Simulation summary

Task: estimate the PBEsol result for ordered Sc₀.₇₅In₀.₂₅N (space group Pm3̄m, No. 221).
Answer: computed widest gap in the density of states around EF 0.359 eV and computed E_gap (HOMO-LUMO) 0.359 eV

Task: estimate the HSE06 result for V₅Pd (space group Cmmm, No. 65).
Answer: computed band gap 0.0 eV

Task: estimate the r2SCAN+SOC result for Zr₆AlTe₂ (space group P31m, No. 157).
Answer: D(E) averaged from about 0.4 eV below to about 0.4 eV above EF 0.721 states/eV per atom

Q: What does HSE06 give for NaTl₂CrCl₆ (space group P3̄m1, No. 164)?
A: The cell parameter a is 7.109 Å, the c is 6.822 Å, the ρ is 3.873 g/cc, the nearest-neighbor distance averaged over all atoms is 2.573 Å and the minimum distance between any two atoms is 2.359 Å.

Task: estimate the r2SCAN result for the (101̄0) surface plane of Y₃Au₂Ag₃ (space group P6̄2m, No. 189) (6.4 Å film).
Answer: D(E) averaged from about 0.2 eV below to about 0.2 eV above EF 0.696 states/eV per atom

Q: What does r2SCAN give for a neutral vacant Se site (site 2 of 4) in ZnSe (zinc(II) selenide) (space group R3m, No. 160) (32-atom cell)?
A: The mean radial shift ⟨Δr⟩ of the defect's first neighbours (negative if inward) is -0.251 Å and the maximum atomic displacement in the host lattice is 0.683 Å.

Q: What does r2SCAN give for a neutral vacant Y site (next to 10 Al, 2 Au, 3 Pd and 2 Y) in Y₂PdAuAl₄ (space group Amm2, No. 38) (32-atom cell)?
A: The mean radial shift ⟨Δr⟩ of the defect's first neighbours (negative if inward) is -0.046 Å and the maximum atomic displacement in the host lattice is 0.184 Å.

Q: What does HSE06 give for La₂Ga₂Sn (space group P4/mbm, No. 127)?
A: The D(E) averaged from about 0.4 eV below to about 0.4 eV above EF is 0.418 states/eV per atom.